Calculated properties

crystal, case, method, remark, segregation energy relative to a substitutional site in bulk Rh (negative = favorable segregation) [eV]
Al impurity at the Σ5 (210)[001] symmetric tilt grain boundary in face-centered cubic Rh, "substituting on the most compressed Rh site, one solute atom per 0.81 nm²", r2SCAN, this method missed its lab check, -0.08